DFT results

When the (10-10) surface of PdNi5 (P-3m1) (4.4 Å film) is calculated with r²SCAN+rVV10, the surface energy is 2.47 J/m².
When the (100) surface of BeHg3S4 (I-42m) (14.0 Å film) is calculated with HSE06, the surface energy is 0.52 J/m².
When monoclinic CsBC2F8(010) (P2_1/m, #11) (slab thickness = 11.3 Å) is calculated with N12 (remark: doubtful: it includes the strain energy of another functional's geometry), the surface energy is 0.03 J/m².
When tetragonal Ag8Al(100) (I4/mmm, #139) (slab thickness = 4.3 Å) is calculated with EAM (force field), the surface energy is 1.11 J/m².
When orthorhombic SrO2(100) (Immm, #71) (slab thickness = 18.9 Å) is calculated with optB88-vdW (remark: doubtful: it includes the strain energy of another functional's geometry), the surface energy is 1.01 J/m².
We ran HSE06 on tetragonal Pt2ZnGa2(100) (P4/mbm, #127) (slab thickness = 13.9 Å) (remark: doubtful: it includes the strain energy of another functional's geometry) and found that its surface energy is 1.62 J/m².
We ran vdW-DF3-opt1 on tetragonal ZnO(110) (I4/m, #87) (slab thickness = 11.6 Å) (remark: doubtful: it includes the strain energy of another functional's geometry) and found that its surface energy is 0.58 J/m².
When the (11-20) surface of SrMg2P2 (P-3m1) (10.7 Å film) is calculated with PBEsol, the surface energy is 0.96 J/m².
When tetragonal Pt4Pd5Zn4(110) (I4/m, #87) (slab thickness = 20.5 Å) is calculated with HSE06 (remark: doubtful: it includes the strain energy of another functional's geometry), the surface energy is 1.76 J/m².
We ran HSE06 on monoclinic TiIrAu(100) (C2/m, #12) (slab thickness = 13.1 Å) (remark: doubtful: it includes the strain energy of another functional's geometry) and found that its surface energy is 2.01 J/m².
We ran r2SCAN on monoclinic LiPoO2Br(001) (P2_1/m, #11) (slab thickness = 14.3 Å) and found that its surface energy is 0.83 J/m².
We ran optB88-vdW on hexagonal LuCuSi(11-20) (P6_3/mmc, #194) (slab thickness = 4.1 Å) (remark: doubtful: it includes the strain energy of another functional's geometry) and found that its surface energy is 1.56 J/m².
When tetragonal Ni2CuAl3(110) (P4/mmm, #123) (slab thickness = 4.1 Å) is calculated with SevenNet-l3i5 (machine-learned potential), the surface energy is 1.38 J/m².
We ran PBEsol on monoclinic PtNi2Ag3O6(010) (C2/m, #12) (slab thickness = 9.0 Å) and found that its surface energy is 0.94 J/m².
We ran TPSS on orthorhombic RbK2Cl3(010) (Immm, #71) (slab thickness = 6.4 Å) (remark: doubtful: it includes the strain energy of another functional's geometry) and found that its surface energy is 0.08 J/m².
When orthorhombic Ba3SiCl2(100) (Immm, #71) (slab thickness = 9.4 Å) is calculated with r²SCAN+SOC (remark: doubtful: it includes the strain energy of another functional's geometry), the surface energy is 0.54 J/m².